First-principles data

1. Zn6AgAu8 (space group No. 148), (0001) slab, 10.6 Å film: PET-OMat-S (machine-learned potential) surface energy σ 0.62 J m-2
2. GaInPAs (space group No. 17), substitutional Sb on the As site, 1 in 8: DFT (r2SCAN) a 5.797 Å, b-axis lattice constant 5.846 Å, c-axis lattice parameter 5.790 Å, average bond length at the dopant site (4 nearest neighbors) 2.673 Å, per-atom volume change ΔV/V0 1.481 %
3. Ga3PAsSb (space group No. 36): DFT-PBEsol mean atomic volume 23.5 A^3/atom
4. Ga2Cu2Y (space group No. 139), substitutional Sr on the Y site, 1 in 5: DFT (r2SCAN) a 4.176 Å, c-axis lattice parameter 9.898 Å, average bond length at the dopant site (16 nearest neighbors) 3.244 Å, per-atom volume change ΔV/V0 2.156 %
5. Al2Te3 (space group No. 109), neutral vacant Te site (2-fold site), 40-atom cell: hybrid DFT (HSE06) mean outward NN displacement Δr around the defect -0.466 Å, displacement d_max of the most displaced host atom 0.552 Å
6. Zn2Cu5Au (space group No. 55), substitutional Pt on the Au site, 1 in 4: DFT-PBEsol substitution energy E_sub -0.65 eV
7. CrCo2GaC (space group P4/mmm), neutral Ga-on-Co antisite, 30-atom cell, from the pure elements: DFT (r2SCAN) (remark: doubtful) E_f 1.77 eV
8. Hf2BiNaO6 (space group No. 146), substitutional P on the O site (2-fold site), 1 in 18: hybrid DFT (HSE06) a 5.732 Å, c-axis lattice parameter 14.68 Å, average bond length at the dopant site (2 nearest neighbors) 2.630 Å, per-atom volume change ΔV/V0 3.834 %
9. YMg5 (space group No. 123), (101) slab, 16.7 Å film: DFT (LDA) (remark: doubtful) mean density of states in a window of roughly ±0.2 eV centred on EF 0.744 states/eV per atom
10. A15 CoV3, substitutional Nb on the vanadium site, 1 in 24: DFT (r2SCAN) mean density of states in a window of roughly ±0.4 eV centred on EF 0.945 states/eV per atom
11. SrH4N2 (space group I41/amd), (001) surface, 13.6 Å film: SCAN (remark: doubtful: it includes the strain energy of another functional's geometry) surface energy σ 0.41 J m-2
12. Mo3Ta4 (space group No. 139): DFT (r2SCAN) mean density of states in a window of roughly ±0.4 eV centred on EF 0.866 states/eV per atom
13. ZrBaO3 (space group No. 140), substitutional C on the O site (6-fold site), 16.7% C: hybrid DFT (HSE06) calculated largest energy gap near the Fermi level 0.512 eV, calculated energy separation between the highest filled and lowest empty states 0.512 eV, net spin magnetic moment per cell 2 μ_B, max. atomic spin moment ms 0.731 μ_B [measured: undoped ZrBaO3 (cubic perovskite, Pm-3m): band gap 5.3 eV]
14. NbZr3C2N2 (space group No. 166), (11-20) slab, 4.8 Å film: r²SCAN+SOC calculated electronic band gap 0.00 eV
15. SnNb2 (space group No. 139): DFT-PBEsol (remark: without LO-TO splitting) highest Γ-point phonon frequency 214 cm⁻¹
16. GeNb2SiSb2 (space group No. 115), neutral Nb-on-Sb antisite defect, 24-atom cell, from the pure elements: DFT-PBEsol E_f 2.62 eV